DFT results

| Compound | Method | Valence offset (film less substrate) [eV] | Conduction offset (film less substrate) [eV] |
|---|---|---|---|
| Ca₂GeO₄(010) [Pnma]/BiGaO₃(001) [Pcca] | r2SCAN+rVV10 with HSE06 band edges | -1.14 | 1.37 |